Computed values

Crystal & Symmetry & System & Theory & Remark & Result \\
\hline
Hf8Ru3Ni & P4/mmm & - & LDA & - & DOS near E$_F$ (about ±0.4 eV) 0.995 states/eV per atom \\
Cu$_4$GeTe$_5$ & #166 & - & GGA-PBEsol & - & volume 20.6 Å3/atom \\
Ti$_2$ZrC$_3$ & #71 & - & r²SCAN & - & d$_{max}$ from Ti to its first coordination shell 2.245 Å \\
CaSrBa$_2$S$_4$ & #10 & - & PET-OMat-S+D3(BJ) (machine-learned potential) & - & volume 28.5 Å3/atom \\
In$_3$GaZn$_2$Ba$_6$ & #71 & - & HSE & - & DOS near E$_F$ (about ±0.4 eV) 0.649 states/eV per atom \\
Tl$_3$ZnAsSe$_4$ & #1 & -0.5% biaxial strain in the (001) plane & HSE & - & computed band gap 0.75 eV \\
MgPd6Ga & P4/mmm & - & MACE-MPA-0 (machine-learned potential) & without LO-TO splitting & top zone-centre optical mode 234 cm⁻¹ \\
CuAg$_2$SiS$_2$Se$_2$ & #5 & - & PET-MAD-S 1.6 (machine-learned potential) & - & bulk elastic modulus 60 GPa \\
ε1-copper germanide & - & +1.6% uniaxial strain along [010] & r²SCAN & - & volume 12.4 Å3/atom \\
PuIn2 & Cmmm & +1.5% biaxial strain in the (100) plane & optB86b-vdW & not the ground state & DOS near E$_F$ (about ±0.4 eV) 2.482 states/eV per atom; largest local magnetic moment (spin contribution) 5.227 Bohr magnetons \\
NaBrF6 & R-3m & - & RS-DDH & - & computed band gap 6.92 eV \\
Fe$_2$LiB$_2$ & #139 & on the lattice of MgFe2B2 & GGA-PBEsol & - & net magnetic moment μ 0.00 μB per atom \\